* orthorhombic SrY2S4 [Pnma], for T = 600 K: r2SCAN meta-GGA 50% quantile of the κ_L-weighted phonon frequency distribution for a 100 nm grain size 60 1/cm, 90% quantile of the κ_L-weighted phonon frequency distribution for a 100 nm grain size 160 1/cm
* orthorhombic Mg2VO3 [Immm], for T = 600 K: r²SCAN+U 50% quantile of the κ_L-weighted phonon frequency distribution for a 100 nm grain size 195 1/cm, 90% quantile of the κ_L-weighted phonon frequency distribution for a 100 nm grain size 368 1/cm
* Mg2Cd2TeSe3 [C2], at 300 K: r²SCAN+rVV10 50% quantile of the κ_L-weighted phonon frequency distribution for a 100 nm grain size 36 1/cm, 90% quantile of the κ_L-weighted phonon frequency distribution for a 100 nm grain size 99 1/cm
* orthorhombic SrHgGeSe4 [Ama2], for T = 300 K: r²SCAN+rVV10 50% quantile of the κ_L-weighted phonon frequency distribution for a 100 nm grain size 40 1/cm, 90% quantile of the κ_L-weighted phonon frequency distribution for a 100 nm grain size 88 1/cm
* monoclinic Co(IO3)2 [P21], for T = 600 K: r2SCAN meta-GGA 50% quantile of the κ_L-weighted phonon frequency distribution for a 100 nm grain size 44 1/cm, 90% quantile of the κ_L-weighted phonon frequency distribution for a 100 nm grain size 120 1/cm
* rhombohedral La2CoGaO6 [R-3], for T = 300 K: r²SCAN+U 50% quantile of the κ_L-weighted phonon frequency distribution for a 100 nm grain size 101 1/cm, 90% quantile of the κ_L-weighted phonon frequency distribution for a 100 nm grain size 353 1/cm
* monoclinic PtSnS4 [P2/m], for T = 300 K: r²SCAN+rVV10 50% quantile of the κ_L-weighted phonon frequency distribution for a 100 nm grain size 86 1/cm, 90% quantile of the κ_L-weighted phonon frequency distribution for a 100 nm grain size 140 1/cm
* trigonal CuNiGaF6 [P-31c], for T = 300 K: r²SCAN+U 50% quantile of the κ_L-weighted phonon frequency distribution for a 100 nm grain size 60 1/cm, 90% quantile of the κ_L-weighted phonon frequency distribution for a 100 nm grain size 244 1/cm
* vacancy-ordered double perovskite Cs2SnCl6 [Fm-3m], for T = 300 K: r²SCAN+rVV10 50% quantile of the κ_L-weighted phonon frequency distribution for a 100 nm grain size 33 1/cm, 90% quantile of the κ_L-weighted phonon frequency distribution for a 100 nm grain size 67 1/cm
* trigonal Sr3SeS2 [P-3m1], for T = 600 K: r²SCAN+rVV10 50% quantile of the κ_L-weighted phonon frequency distribution for a 100 nm grain size 76 1/cm, 90% quantile of the κ_L-weighted phonon frequency distribution for a 100 nm grain size 127 1/cm
* orthorhombic CsPbPO4 [Pnma], for T = 300 K: r2SCAN meta-GGA 50% quantile of the κ_L-weighted phonon frequency distribution for a 100 nm grain size 34 1/cm, 90% quantile of the κ_L-weighted phonon frequency distribution for a 100 nm grain size 237 1/cm
* RuP3O9 [P-1], at 600 K: r2SCAN meta-GGA 50% quantile of the κ_L-weighted phonon frequency distribution for a 100 nm grain size 74 1/cm, 90% quantile of the κ_L-weighted phonon frequency distribution for a 100 nm grain size 334 1/cm